Task: estimate the r2SCAN+rVV10 result for the etch step (*Si)3Si(OH) + HBr(g) → (*Si)3SiBr + H2O(g) (HBr replacing OH) on silicon (111) with a full monolayer of OH, one on each top-layer atom (1.15 nm² surface cell) (remark: the saddle covers only a later part of the step).
Answer: zero-point correction to the activation barrier (from the start of the path) 0.05 eV and ΔZPE (separated reactants → TS) 0.16 eV

Task: estimate the r2SCAN result for an O atom (neighbours Ga at 1.95 Å (which has 6 O), In at 2.12 Å (5 O), Zn at 2.18 Å (5 O), In at 2.27 Å (5 O); 2.4 Å from the defect) at interstitial H (charge -1; as H on metal; nearest metals Zn at 1.8 Å, In at 1.8 Å, Ga at 2.5 Å, Ga at 3.1 Å and In at 3.2 Å) in a-In–Ga–Zn–O with cation ratio In:Ga:Zn = 2:2:1 (remark: not checked against measurements; a learned potential made the glass; usually not the lowest form at this charge; without the cell's charged background, about 0.2 eV higher per unit of positive charge; with the core hole its sign may differ).
Answer: O 1s binding energy shift in the initial-state approximation, relative to the O mean in the pristine film -0.39 eV and O 1s binding energy shift in the initial-state approximation, relative to the same atom without the defect -0.89 eV

Q: What does B2GP-PLYP-D3(BJ)//ωB97X-D3(BJ) give for the gas-phase dissociation IrOBr2 → IrOBr + Br (remark: not checked against measurements; includes a large, rough spin-orbit shift)?
A: The ΔE_diss(0 K) is 2.59 eV.

Task: estimate the RPBE ΔSCF on r2SCAN+rVV10 geometries result for a C atom (bonded to H, 2 C and Hf, and to Ru of the surface) of intact adsorbed HfCp2Cl2 on uncovered (0001) face of ruthenium (0.99 nm⁻² coverage) (remark: its lab check passed, but had no case like this; at best metastable, as a reacted form is lower).
Answer: C 1s binding energy (referenced to the Fermi level, calibrated to one measured line) 284.60 eV

Task: estimate the PBE0-D3(BJ)//ωB97X-D3(BJ) result for the gas-phase dissociative ionization e⁻ + SF4Cl → SF3Cl + F⁺ + 2 e⁻ (remark: not checked against measurements).
Answer: thermodynamic energy threshold E_thr at 0 K 19.39 eV

Task: estimate the ωB97M-V/SMD//B3LYP-D4 result for the intermediate in the aqueous cleavage of the Si-C bond of Si(OH)3-CH2SiH3 (a cluster model of SiC or SiCO) by F⁻ (3 further explicit waters, etchant at 1 mol/L, associative path; at this point: adduct).
Answer: bond order (Wiberg) of the Si–C linkage to the departing fragment 0.72, IAO net charge q(Si) of the central atom 1.82 e, leaving-carbon IAO charge -1.12 e and Wiberg bond index (WBI) for the new Si-F bond 0.44

Task: estimate the RPBE ΔSCF on r2SCAN+rVV10 geometries result for a surface Si atom (bonded to 4 Ni and Si, and to I of the adsorbate; level with the adsorbate-free surface's top heavy atom; one of 2 alike) beside reacted SiI4 (split into I2Si (on Ni and Si) and 2 × I (on Ni and Si)) on clean NiSi(010) surface (indexed in Pnma with b as the shortest axis) (0.89 nm⁻² coverage) (remark: its lab check passed, but had no case like this; the thin slab distorts; the surface is metastable, as it has a lower form; other products may be lower).
Answer: Si 2p3/2 binding energy (referenced to the Fermi level, calibrated to one measured line) 99.70 eV and Si 2p3/2 binding energy shift relative to the substrate peak 0.02 eV

Task: estimate the r2SCAN-D4//ωB97X-D3(BJ) result for the gas-phase dissociative ionization e⁻ + TeHPh → TePh + H⁺ + 2 e⁻ (remark: not checked against measurements).
Answer: thermodynamic energy threshold E_thr at 0 K 16.16 eV

Q: What does LAK on r2SCAN geometries give for an O atom (bonded to 1 In and 2 Ga; 2.66 Å from the defect) at interstitial H (charge -1; as a hydroxyl; nearest metals Ga at 2.4 Å, In at 2.4 Å, Ga at 2.6 Å, Ga at 2.7 Å and Ga at 3.3 Å) in a-In–Ga–Zn–O with cation ratio In:Ga:Zn = 1:4:1 (remark: such values missed their lab check; a learned potential made the glass; metals trap two of the electrons, and in HSE06 such forms are almost never as stable as charge +1; includes a lasting rearrangement of the glass)?
A: The C_Q(¹⁷O) is 5.59 MHz.

Q: What does RPBE on rescaled r2SCAN geometries give for the Al-O complex (substitutional Al and off-center substitutional O on two Ir sites) in iridium in Fm-3m, no. 225 (108-site cell, d_pair = 4.85 Å, site-to-site distance 4.72 Å, no host neighbors in common, CN(O–Ir) = 3) (remark: the same calculation in r2SCAN missed its lab check on indium's pairs in Cu and Ag; may include binding to the vacancy beside O)?
A: The E_bind (> 0 attractive, < 0 repulsive) is -0.017 eV.

Task: estimate the r2SCAN+rVV10 result for MeCHO adsorbed on bare Co(0001) (intact molecule, surface coverage 1.19 nm^-2).
Answer: surface deformation energy 0.15 eV, adsorbate preparation energy 1.33 eV, interaction energy (E_int) of the distorted fragments, adsorbate and surface -2.72 eV and nonlocal dispersion component of E_ads -0.34 eV

Q: What does RPBE on PBEsol geometries give for O interstitial at the 1/2⟨111⟩ 71° mixed dislocation in tungsten in Im-3m, no. 229 (b = 1/2⟨111⟩, line direction ⟨111⟩, slip plane (110), defect spacing of 8.2 Å along the line) (remark: the same calculation in r2SCAN missed its lab check)?
A: The dislocation binding energy Eb (Eb > 0 means attraction) is 2.67 eV.

Task: estimate the PBEsol (partly with r2SCAN force constants) + Boltzmann transport (3- and 4-phonon and isotope scattering) result for indium gallium zinc oxide in R3m, no. 160 (modeled as an ordered crystal, T = 300 K, within the RTA) (remark: the real, disordered material conducts heat much less well).
Answer: cut-off frequency below which phonon modes account for 10% of the lattice heat conduction 0.45 THz, cut-off frequency below which phonon modes account for 50% of the lattice heat conduction 1.7 THz and cut-off frequency below which phonon modes account for 90% of the lattice heat conduction 4.8 THz

Task: estimate the PBEsol ΔSCF on r2SCAN+rVV10 geometries result for a surface Al atom (bonded to 6 O; 3.3 Å below the surface's top heavy atom; one of 14 alike) of OH-terminated α-Al2O3(0001) with terminal and bridging OH densities of 5.1 and 5.1 nm⁻², respectively.
Answer: Al 2p3/2 binding energy shift relative to the substrate peak -0.24 eV

Task: estimate the r2SCAN+rVV10 result for a free-standing (001) film of 6 cation layers cut from monoclinic (P21/c) ZrO2 (with 4 H2O taken up on each face per 27 Å² cell) (remark: not checked against measurements; some molecules are loosely bound and turn easily; sensitive to the arrangement of H; the k-mesh can miss a band edge).
Answer: IP (average of both sides) 6.89 eV, electron affinity χ (two-surface average) 2.66 eV and calculated band gap (counting any surface states) 4.2 eV

Task: estimate the ωB97X-D3(BJ) result for the initial complex formed between TaCl5 and HCOOH in the gas phase before protolytic cleavage to Ta(HCOO)Cl4 and HCl (singlet state).
Answer: r(Ta–Cl) of the scissile bond 2.41 angstrom, MBO of the Ta–Cl bond that breaks in the reaction 0.89, r(H–O) of the scissile bond 1.00 angstrom, MBO of the H–O bond that breaks in the reaction 0.87, Ta-O internuclear distance for the bond formed in going from reactants to products 2.22 angstrom and Ta-O MBO (bond formed on reaction) 0.40

Q: What does rev-vdW-DF2//r2SCAN+rVV10 give for the reaction N(surface) + 3 HF(g) → 3 F(surface) + NH3(g) on initially bare β-Si3N4(10-10), after replacing 0.8 N per nm² by 3 F each (1.32 nm² cell) (remark: not checked against measurements; a rebuilt layer, which a real surface needn't reach)?
A: The mean energy change of the reaction on going from zero to this coverage is -8.56 eV.

Task: estimate the DD-PBE0 result for an interstitial O2 molecule in amorphous Ga-Zn oxide (Ga:Zn = 1:2) (at a site beside a void where it rests at charge 0 as a triplet O2 molecule, with O bonded to no metal, and O bonded to no metal, Fermi level at the conduction band minimum, against O2 gas) (remark: a learned potential made the glass; not checked against measurements, and a related check on crystals missed; without dispersion; one site in one model).
Answer: formation energy of the defect in the 0 charge state 0.18 eV and formation energy of the defect in the -1 charge state -0.94 eV

Q: What does B3LYP-D4/C-PCM with no outer waters give for [Ni(CH4N2O)(H2O)5]²⁺ dissolved in water (octahedral, triplet, ligand bound by 1 carbonyl O; ligand, in any protonation state: urea)?
A: The bond length from Ni to the ligand's carbonyl O is 2.035 Å, the length of the shortest Ni–OH₂ bond is 2.087 angstrom and the longest Ni–O(H2O) bond is 2.104 angstrom.

Task: estimate the r2SCAN+rVV10 result for the reaction B2H6 → H* + B2H5* (dissociative adsorption) on unpassivated Cu(111) surface (0.88 nm² surface cell).
Answer: q_Bader of the reacting Cu atom at the TS 0.05 e, q_Bader of the reacting B atom at the TS 1.22 e and q_Bader of the reacting H atom at the TS -0.25 e

Q: What does TASK on r2SCAN geometries give for SiGe (F-43m) with Al on 0.926% of the Ge sites (2.2×10²⁰ cm⁻³) (ordered alloy, periodic array of neutral dopants, at the undoped r2SCAN lattice, no spin-orbit coupling) (remark: the same calculation in HSE06 missed its lab check)?
A: The calculated doping-induced band gap change between the host-like band edges is -0.026 eV.

Q: What does r2SCAN give for a Ga atom (bonded to 5 O; 2.35 Å from the defect) at interstitial H (charge -1; as a hydroxyl; nearest metals Ga at 2.3 Å, Ga at 2.4 Å, Ga at 2.5 Å, In at 2.5 Å and In at 2.8 Å) in a-In–Ga–Zn–O with cation ratio In:Ga:Zn = 2:3:1 (remark: such values missed their lab check; a learned potential made the glass; it may ionize in a larger cell; metals trap two of the electrons, and in HSE06 such forms are almost never as stable as charge +1; the sign means little, as η is near 1)?
A: The quadrupole interaction constant C_Q of the ⁷¹Ga nucleus is 8.9 MHz and the EFG asymmetry parameter η is 0.97.

Q: What does r2SCAN+rVV10 give for the reaction Zr-O + HF → Zr-F + H-O of one molecule with one Zr-O bond in Zr2Al2O7 glass (at one 2.22 Å bond picked for a low product, with the attacked Zr bonded to 7 O, and the leaving O to 3 Zr at angles of 87° and 104° to the bond, in the product) (remark: a learned potential made the glass; other bonds change too; the molecule splits at another bond first)?
A: The leaving-group distance d(Zr–O_lg) at the attacked Zr is 3.72 angstrom, the distance from the molecule-derived F to the attacked Zr site is 2.37 angstrom, the distance between the attacking molecule's fluorine and the transferring hydrogen is 2.90 angstrom and the interatomic distance between the departing O and the migrating H is 0.99 angstrom.

Task: estimate the r2SCAN result for the 180° ferroelectric domain wall parallel to (010) in the polar orthorhombic (Pca2_1) phase of HfO2 (no reversal of the tetragonal pattern, no shift of the polar layers, a strained -3% and b strained 0% in the plane normal to the polar axis) (remark: not checked against measurements).
Answer: domain wall energy per unit area 438.2 mJ/m², rigid-wall hopping barrier for one step, O staying in its cation tetrahedron 38.7 mJ/m² and polarization change across the domain wall, O staying in its cation tetrahedron 113.8 μC/cm²

Q: What does ωB97X-D3(BJ) give for an intermediate of the gas-phase ligand exchange RhF6 + SiH2Cl2 → RhClF5 + SiH2ClF (quartet, whose only reacting bonds are the old Rh-F and the new Si-F, off the path)?
A: The Si-F internuclear distance for the bond formed in going from reactants to products is 1.67 angstrom and the Si-F MBO (bond formed on reaction) is 0.79.

Q: What does PBE0-D3(BJ) on r2SCAN+rVV10 geometries give for the reaction Si-OH + NH3 → Si-NH2 + H2O of one molecule with one Si-OH bond in amorphous SiO2 with one OH group to six Si (modelled as Si36O75H6) (at one 1.61 Å bond picked for a low transition state, with the attacked Si bonded to 4 O, and the leaving O to 1 H and 1 Si at an angle of 131° to the bond) (remark: the glass is a bond-switching model; the highest of 2 saddles)?
A: The calculated Eg (Γ point, TS) is 7.59 eV.

Task: estimate the PBEsol on r2SCAN geometries result for the antiphase boundary on (110) in AlAs in F-43m (after sliding sideways from the ideal structure, with 2×10²⁰ free holes per cm³) (remark: not checked against measurements).
Answer: fault energy per unit area 816 mJ/m²

Task: estimate the transition-state theory on ωB97M(2)//PBE0-D3(BJ) result for the gas-phase reaction Mo(NMe2)4 → MoH(NMe2)3 + MeN=CH2 (remark: not checked against measurements; the saddle lies below the separated products; a ground state's spin is unsure; the products need a change of spin).
Answer: decadic logarithm of k∞ in s⁻¹ at a temperature of 200 °C -0.6, decadic logarithm of k∞ in s⁻¹ at a temperature of 300 °C 2.9 and decadic logarithm of k∞ in s⁻¹ at a temperature of 400 °C 4.5

Q: What does HSE06 give for P on Si's site next to a vacancy of O in HfSiO4 in I41/amd (in its lowest form at each charge) (remark: a charge isn't stable at this strain; not checked against measurements)?
A: The thermodynamic transition level ε(-1/-3) relative to the valence band maximum under +2% biaxial strain in the (001) plane is 5.669 eV.

Task: estimate the DD-PBE0 on HSE06 geometries result for Ga on In's site next to a vacancy of In in bixbyite In2O3 in Ia-3 (charge 0, spin 1/2, on the In site with 6 O at a mean 2.19 Å and the In site with 6 O at a mean 2.19 Å, about C1 symmetry, nucleus: In with 6 O at 2.13 to 2.45 Å, 2.45 Å from the atom with the most spin).
Answer: ¹¹⁵In nuclear quadrupole coupling constant 228 MHz and local spin population from Voronoi analysis -0.001 electrons

Q: What does rev-vdW-DF2 give for CH3N(CH3)CHCHN(CH3)CH3 on δ-Ni2Si(100), Ni-terminated, in the b < a < c axis setting (remark: this method missed its lab check on binding energies)?
A: The free energy of adsorption with harmonic vibrational contributions at 200 °C and 10 Pa is -0.93 eV, the free energy of adsorption with harmonic vibrational contributions at 300 °C and 10 Pa is -0.63 eV and the free energy of adsorption with harmonic vibrational contributions at 400 °C and 10 Pa is -0.34 eV.

Task: estimate the r2SCAN-D4//PBE0-D3(BJ) result for the gas-phase reaction Mo(CO)5(NCMe) → Mo(CO)5 + MeCN (NCMe: acetonitrile) (remark: this method missed its lab check).
Answer: BDE at 298 K 128.5 kJ mol⁻¹